According to r2SCAN+rVV10, La5Zn2O2 (lanthanum zinc oxide) in No. 46 has a total magnetic moment per atom of 0.00 μ_B/atom.

At the DFT-r2SCAN level, Mg6SeS5 in No. 12 shows a total magnetic moment per atom of 0.00 μ_B/atom.

According to DFT-HSE06, Tl2Cd2O3 (thallium cadmium oxide) in No. 14 has a total magnetic moment per atom of 0.00 μ_B/atom.

At the r2SCAN+rVV10 level, NbTaSiTe4 in No. 4 shows a total magnetic moment per atom of 0.00 μ_B/atom.

According to r2SCAN+rVV10, ZnNaAsS4 in No. 82 has a total magnetic moment per atom of 0.00 μ_B/atom.

At the r2SCAN+rVV10 level, Cs2Ag3GaTe4 (cesium silver gallium telluride) in No. 72 shows a total magnetic moment per atom of 0.00 μ_B/atom.

At the DFT-r2SCAN level, intermetallic Ca2Cd9Zn8 in No. 166 shows a total magnetic moment per atom of 0.00 μ_B/atom.

According to r2SCAN+U, Cr3Fe2Bi3Pb4O16 in No. 8 has a total magnetic moment per atom of 0.00 μ_B/atom.

At the DFT-r2SCAN level, Ba3Al2ThO8 (barium aluminum thorium oxide) in No. 7 shows a total magnetic moment per atom of 0.00 μ_B/atom.

At the DFT-r2SCAN level, Ag4Zn in I4/m shows a total magnetic moment per atom of 0.00 μ_B/atom.

At the DFT-r2SCAN level, orthorhombic Sr2Ge in Pnma shows a total magnetic moment per atom of 0.00 μ_B/atom.

At the DFT-r2SCAN level, Na7Ca2Pd in P4/nmm shows a total magnetic moment per atom of 0.00 μ_B/atom.

According to r2SCANh, beryllium phosphide in No. 72 has a total magnetic moment per atom of 0.00 μ_B/atom.

At the r2SCAN+rVV10 level, intermetallic Cu3Sn in No. 194 shows a total magnetic moment per atom of 0.00 μ_B/atom.

At the r2SCAN+U level, LaCr3O6 (lanthanum chromium oxide) in No. 62 shows a total magnetic moment per atom of 0.00 μ_B/atom.

At the HSE06+D3 level, LiGeN in No. 160 shows a total magnetic moment per atom of 0.00 μ_B/atom.

According to DFT-r2SCAN, Hf2TaN3 in P63/mmc has a total magnetic moment per atom of 0.00 μ_B/atom.

According to r2SCAN+rVV10, Th3O2S3 in No. 139 has a total magnetic moment per atom of 0.00 μ_B/atom.

According to HSE06+D3, SbSiTe3 in No. 12 has a total magnetic moment per atom of 0.00 μ_B/atom.

According to r2SCAN+rVV10, KBaCu2Sb2 (potassium barium copper antimonide) in No. 14 has a total magnetic moment per atom of 0.00 μ_B/atom.

At the DFT-HSE06 level, silver indium sulfide in No. 227 shows a total magnetic moment per atom of 0.00 μ_B/atom.

At the DFT-PBEsol level, intermetallic CaZr2MoIn2 in No. 123 shows a total magnetic moment per atom of 0.00 μ_B/atom.

According to DFT-r2SCAN, Ba2TaO4 in I4/mmm has a total magnetic moment per atom of 0.00 μ_B/atom.

According to DFT-HSE06, MgZnS2 in I-42d has a total magnetic moment per atom of 0.00 μ_B/atom.